Computed values

Formula & Space group & System & Functional & Film refractive index at 359 nm & Imaginary refractive index k of the film at 359 nm \\
\hline
Ca4Nd2Pb2CO & P4/mmm & gap: HSE06, wavelength: 359, period: 100, width: 30, height: 150 & r²SCAN, with independent particles & 2.89 & 2.55 \\